DFT results

Formula, Space group, Theory, Result
Ba2CeNpS6, P21/c, r²SCAN+rVV10, calculated band gap 0.79 eV
GePRu2Y, I4mm, r2SCAN, volume per atom 16.6 Å^3/atom